Computed values

We ran PBE on RbRu2Ge2 (Fddd) (-1% biaxial strain in the (100) plane) (remark: doubtful) and found that its DOS near EF (about ±0.2 eV) is 0.479 states/eV per atom.

We ran PBEsol on NiPtV (Pmmm) ((001) biaxial strain, ε = +3%) and found that its DOS near EF (about ±0.2 eV) is 0.893 states/eV per atom, its energy difference ΔE with respect to the unstrained lattice is 32.33 meV atom⁻¹ and its ⟨σ∥⟩ (tension positive) is 12.89 GPa.